First-principles data

When Bi$_{3}$SbS$_{3}$Te$_{3}$ in Pm is calculated with r2SCAN+rVV10, the formation energy is -0.33 eV/atom. Experiment gives CuSbS2 (Pnma) a band gap of 1.5 eV. We ran r2SCAN on chalcostibite CuSbS2 in Pnma and found that its calculated band gap is 0.98 eV.